DFT results

HfIn₂F₈ (hafnium indium fluoride) (#12)
functional: G0W0+BSE
EB of the lowest-lying direct exciton: 1.121 eV
lowest bright exciton energy: 5.202 eV
589 nm refractive index with excitonic contributions included: 1.620

Rb₂CaHgF₆ (rubidium calcium mercury fluoride) (#225)
functional: DFT (PBEsol)
Hill-averaged Poisson ratio: 0.355
isotropic aggregate VP: 4.026 km s⁻¹
S-wave velocity of the polycrystalline material: 1.908 km s⁻¹
θD from the mean sound velocity: 243.5 K